Computed values

Within r2SCAN meta-GGA, V3MnRu4 [R-3m, rhombohedral] is found to have a ρλ along the worst axis of 55.6 ×10⁻¹⁶ Ω m². Within r²SCAN+rVV10, C11H4O3S2 [P21, monoclinic] is found to have a CBM effective mass of 2.50 mₑ. Within r2SCAN meta-GGA, CsNaSi2O5 [Pna21] is found to have an E_form of -2.74 eV per atom. BaAg2GeSeS3 [Cm, monoclinic] was studied in r²SCAN + SOC, where its SOC-induced valence-band spin splitting equals 0.00 meV, its valence-band spin-splitting strength αv equals 0.09 eV Å, its conduction-band spin splitting equals 0.00 meV and its conduction band spin splitting parameter αc equals 0.07 eV Å.